Simulation summary

We ran DFT-LDA on CaIn2PbBr6 (R3) (remark: doubtful: it includes the strain energy of another functional's geometry) and found that its heat of formation is -1.3 eV per atom. When beta-Mn2V2O7 (C2/m) is calculated with r2SCAN+rVV10 (remark: doubtful: it includes the strain energy of another functional's geometry), the heat of formation is -2.5 eV per atom. When Ti2Cr2AlC3 MAX phase is calculated with BLYP (remark: doubtful: it includes the strain energy of another functional's geometry), the heat of formation is -0.5 eV per atom. When Ca2Ga6SiGe (Amm2) is calculated with DFT (PBEsol), the heat of formation is -0.3 eV per atom. We ran MACE-MPA-0 (machine-learned potential) on Fe6AlGa2B6 (C2/m) and found that its heat of formation is -0.3 eV per atom. We ran DFT (PBEsol) on BaGa2O4 (Fd-3m) and found that its heat of formation is -2.0 eV per atom. We ran rVV10 on Hf2TiTe6 (C2/m) and found that its heat of formation is -0.7 eV per atom. We ran DFT (PBEsol) on Fr2ZnCdSbAs (Cm) and found that its heat of formation is -0.3 eV per atom.